DFT results

formula & space group & system & method & remark & result \\
\hline
amorphous Ga-Zn oxide (Ga:Zn = 2:1) & - & Zn atom (bonded to 4 O at 1.95 to 2.19 Å), defect-free, quenched sample 8 & HSE06 on r2SCAN geometries & such values missed their lab check; a learned potential made the glass & ⁶⁷Zn C_Q 26.6 MHz \\
gas-phase addition Mo((CH3)3CN)2Cl2 + SiH4 → MoH(SiH3NC(CH3)3)((CH3)3CN)Cl2 & - & - & PBE0-D3(BJ)//ωB97X-D3(BJ) & not checked against measurements & H(TS) − H(separated reactants) at 298 K on the singlet (S = 0) surface 64.7 kJ mol⁻¹ \\
a-InGaO (In:Ga = 1:1) & - & O atom (bonded to 2 In and 2 Ga at 1.97 to 2.21 Å), pristine, quenched model 6 & HSE06 on r2SCAN geometries & such values missed their lab check; a learned potential made the glass & electric quadrupole coupling constant C_Q of the O-17 nucleus 1.97 MHz \\
InGaZnO$_{4}$ & P2/m & (W$_\text{In}$ + O$_\text{i}$) complex, cation-ordered model, 6-fold O-coordinated In site, mean neighbour distance 2.19 Å, spin moment 1 μB at charge +2 and 0 μB at charge +1, higher-energy local minimum at charge +1 & hybrid DFT (HSE06) & one charge is never the lowest (negative U); such barriers missed their lab check, and real ones can be far lower & ΔE$_{b}$ for electron capture, q = +2 (classical, from potential energy curves along the configuration coordinate) 0.06 eV; Marcus barrier for conduction-band electron capture by the +2 charge state 0.05 eV; hole capture barrier E$_{b}$ (classical, CCD, initial charge state q = +1) 0.01 eV; Marcus activation energy for hole capture by the defect in charge state +1 0.01 eV \\
Si–C bond cleavage in the low-k organosilicate cluster model Si(OSiH$_{3}$)(OH)$_{2}$–CH$_{3}$ by F⁻ with NH$_{4}$⁺ in aqueous solution & - & with 3 extra water molecules treated explicitly, 1 mol L⁻¹ preassembled etchant, via an associative pathway & LC-ωPBE-D3(BJ)/SMD//B3LYP-D4 & this method missed its lab check & Gibbs energy of activation at 25 °C taken as the largest increase from the reactants or any preceding minimum 177.0 kJ mol⁻¹; per-bond log10 TST rate (rate in s⁻¹) for 1 M preassociated etchant at T = 25 °C -18.2 \\
gaseous Pt(C2H5)(acac)2I & - & acac: acetylacetonate & ωB97X-D3(BJ) & - & μ 5.12 D \\
Ga$_{2}$O$_{3}$ in the amorphous phase & - & O atom (of a hydroxyl; neighbours Ga at 1.89 Å (which has 4 O), Ga at 2.05 Å (5 O); H at 0.985 Å; 0.99 Å from the defect) at interstitial H (charge -1; as a hydroxyl; nearest metals Ga at 2.3 Å, Ga at 2.3 Å, Ga at 2.4 Å, Ga at 2.5 Å and Ga at 2.9 Å) & HSE06 ΔSCF on r2SCAN geometries & a learned potential made the glass; metals trap two of the electrons; includes a lasting rearrangement of the glass; without the cell's charged background, about 0.2 eV higher per unit of positive charge & O 1s core-level shift (CLS) from the mean O binding energy in the pristine film 0.99 eV \\
Sb substituting for the Si atom at a dangling-bond site (three Si back bonds) near the Al$_{2}$O$_{3}$/Si(001) interface & - & 0.9 Å into the silicon from its upper (001) interface with Al$_{2}$O$_{3}$ (interface 1) & hybrid DFT (HSE06) & one site in one model; not checked against measurements & passivation reaction energy (negative if exothermic) exchanging atoms with rhombohedral Sb and Si (Fermi level at mid-gap of Si) -0.64 eV \\
rutile GeO2 & P42/mnm & Ag on Ge's site & hybrid DFT (HSE06) & this charge state isn't settled & closest silver–oxygen distance, charge state -2 2.07 Å; Ag off-site displacement, q = -2 0.00 Å \\
(101) surface of α-cristobalite SiO$_{2}$ with 4.9 Q³ silanols/nm² & - & band of the Al-O stretch of O bonded to Al and Hf (mixed with the Hf-O stretch of OH bonded to Hf; one mode per cell) at the reacting site after the step Hf-O-H* + AlMe3 → Hf-O-AlMe2* + CH4 (earlier: HfCl4 binds at O-H and loses Cl as HCl, then H2O replaces the grafted group's Cl with OH, releasing HCl (three times)), lateral cell size 1.6 nm² & r2SCAN+rVV10 & the product may have lower forms; less sure, as it couples to atoms that were held & weight of the assigned motion in the band 30 % \\
Zr substituting for one Al atom in the top layer of Al/Ni-terminated NiAl(110) & - & - & r2SCAN+rVV10 on rescaled rev-vdW-DF2 geometries & the same calculation in rev-vdW-DF2 missed its lab check on pure metals & substitutional energy of Zr at the Al site (μ_Zr and μ_Al from the pure solids) 0.21 eV; E$_{seg}$ (vs. equivalent site 4.2 Å deep, negative when this site is preferred) -1.04 eV \\
aqueous [Ge(C6H5O3)(OH)5]²⁻ & - & octahedral, singlet, ligand bound by 1 phenolic O; ligand, in any protonation state: maltolate & ωB97M-V/SMD//B3LYP-D4 with no outer waters & - & HOMO energy -8.122 eV; LUMO energy level (E$_{LUMO}$, potentially a diffuse state) 0.870 eV; gas-to-solution transfer energy (continuum solvent model) -915.2 kJ mol⁻¹; μ about the COM 20.53 D \\
FeSi$_{2}$ & P4/mmm & random substitution of iron by silicon, 19% Fe-site defects, equivalent to 6.2 in every 100 lattice sites, spins initialized ferromagnetically & DFT (PBEsol) & a cell changed shape, which a film might not allow & site-averaged absolute magnetic moment 0.03 μB; largest absolute magnetic moment on any atom 0.68 μB \\
gaseous TePhCl & - & name: chloro(phenyl)tellurium & B2GP-PLYP-D3(BJ)//ωB97X-D3(BJ) & not checked against measurements; spin-contaminated & vertical detachment energy (VDE) of the anion 2.68 eV \\
otherwise Cl-terminated Ge(001)-(2×1) & - & reaction SbH3(g) → SbH2* + H* (dissociative adsorption) at the two atoms of one dimer (bare Ge and bare Ge), 2.56 nm² slab cell & rev-vdW-DF2//r2SCAN+rVV10 & r2SCAN+rVV10 missed its lab check on barriers & energy barrier measured from the adsorbed state 0.76 eV; transition state energy with respect to the isolated reactants -0.32 eV; reverse reaction barrier 1.43 eV \\
Al$_{3}$Sc & Pm$\bar{3}$m & random substitution of aluminum by silver, 12.0 defects per 100 lattice sites, i.e. 16% of the Al sublattice & DFT (PBEsol) & - & typical Ag–Ag nearest-neighbor distance 2.94 Å; typical interatomic distance from silver to the closest scandium atom 2.91 Å; typical interatomic distance from silver to the closest aluminum atom 2.83 Å; typical Sc–Sc nearest-neighbor distance 3.99 Å; typical interatomic distance from scandium to the closest aluminum atom 2.84 Å; typical Al–Al nearest-neighbor distance 2.86 Å \\